Calculated properties

Within r2SCAN, La6IrTe2 (P-62m) is found to have an enthalpy of formation of -1.03 eV/atom.
Mn6Fe3Co2Ni (Cm) was studied in MACE-MPA-0 (machine-learned potential), where its bulk modulus B_0 equals 183 GPa.
WRu2Ga (P4/mmm) was studied in r2SCAN, where its D(E) averaged from about 0.2 eV below to about 0.2 eV above E_F equals 0.573 states/eV per atom and its average Fermi velocity equals 5.035 10⁵ m/s.
Sc2Bi2Sb2Te9 (Cm) was studied in r2SCAN+D3(BJ), where its volume equals 32.9 Å^3/atom.
Within MACE-MPA-0 (machine-learned potential), CsPbCl2Br (P4/mbm) (remark: without LO-TO splitting) is found to have a highest Γ-point phonon frequency of 264 1/cm.
A (010)-oriented film of TaWMo2 (about 9 Å thick (on the ordered crystal's own axes), with Ti for the outermost Mo) was studied in r2SCAN, where its computed band gap equals 0.00 eV.
NbVB (I4/mmm) was studied in PBEsol, where its computed band gap equals 0.00 eV.
Within PBEsol, a Co substitutional on Cr in MgMnCr4Se8 (I-4m2) (1 in 8) is found to have a total magnetization of the cell of 31 μB and a highest spin magnetic moment among all atomic sites of 4.089 μB.
The (101) surface of VMo2B2 (P4/mbm) (5.5 Å film) was studied in r2SCAN+SOC (remark: doubtful: it includes the strain energy of another functional's geometry), where its E_surf equals 3.65 J/m2.
Within MS-B86bl, the (0001) surface plane of Au2SnSb2 (R-3m) (8.0 Å film) is found to have an E_vac − E_F of 4.24 eV.
Ga substituting for Sn in Ag2MnSnS4 (I-4) (1 in 4) was studied in PBEsol+DMFT, where its max. long-lived d moment (PM state) equals 4.685 μB and its maximum equal-time d-shell moment equals 4.722 μB.
Within r2SCAN, a neutral F vacancy (site 2 of 3) in FrAgF5 (C2/m) (28-atom cell) is found to have an avg. 1NN radial relaxation around the defect (+ outward, − inward) of -0.253 Å and a maximum change in position of a host atom of 0.534 Å.
Within vdW-DF3-opt2, a neutral Ru vacancy (next to 2 Ge, 2 Mo, 4 Ru and 6 Si) in Mo2Ru3Si3Ge2 (P2/m) (30-atom cell, from the pure elements) (remark: doubtful: it includes the strain energy of another functional's geometry) is found to have a defect formation energy of 1.78 eV.
Within rev-vdW-DF2, the (110) surface plane of Pt5Al (P4/mmm) (9.8 Å film) is found to have a D(E) averaged from about 0.2 eV below to about 0.2 eV above E_F of 1.066 states/eV per atom.
Within PBEsol+SOC, the (110) surface of MnCu2Ga (Fm-3m) (4.1 Å film) is found to have an E_vac − E_F of 4.56 eV.
TiZn (P4/mmm) was studied in PBEsol, where its D(E) averaged from about 0.2 eV below to about 0.2 eV above E_F equals 1.058 states/eV per atom and its average Fermi velocity equals 3.199 10⁵ m/s.
A Br substitutional on Se in 1T-vanadium diselenide (1 in 18) was studied in PBEsol+DMFT, where its max. long-lived d moment (PM state) equals 0.768 μB and its maximum equal-time d-shell moment equals 2.004 μB.
Within PBEsol, BeZnGe2As4 (I-4) is found to have a hole effective mass (harmonic mean over directions) of 0.124 m₀, a VRH shear modulus G of 46.18 GPa, a VRH Young's modulus of 114.1 GPa, an elastic tensor component C11 of 114.4 GPa and an elastic tensor component C12 of 50.70 GPa.
Within LDA, a neutral Se-on-S antisite (site 3 of 3) in Zn6S5Se (C2) (36-atom cell, from the pure elements) (remark: doubtful: it includes the strain energy of another functional's geometry) is found to have a defect formation energy of 0.38 eV.
A N substitutional on S in a sheet of tantalum disulfide (TaS2) (12.5% N) was studied in HSE06, where its D(E) averaged from about 0.4 eV below to about 0.4 eV above E_F equals 0.271 states/eV per atom.
Zr4Rh4InGa3 (Imm2) was studied in LAK (remark: doubtful: it includes the strain energy of another functional's geometry), where its ΔE_mix vs. P-6m2 ZrRhGa and P-6m2 ZrRhIn equals 4.938 meV atom⁻¹.
Within r2SCAN, a neutral P-on-Al antisite (site 1 of 4) in CdAl4P4Se (R3m) (40-atom cell) is found to have a computed energy gap between occupied and unoccupied states of 0.000 eV.
Within LDA, the (001) surface plane of yttrium disulfide (YS2) (P21/c) (3.9 Å film) is found to have an EA of 4.09 eV.
A (0001)-oriented film of Sc3Rh2 (about 11 Å thick, with Zr for the outermost Sc) was studied in PBEsol, where its E_vac − E_F equals 2.80 eV.